Calculated properties

tetragonal ordered Sr0.5Ca0.5TiO3 in I-42m (ε_[110] = -0.5%, uniaxial) was studied in rigid-ion Morse (force field), where its average volume per atom equals 12 Å³/atom.
Within r²SCAN, trigonal SrSnMoO6 in P312 is found to have an average volume per atom of 14 Å³/atom.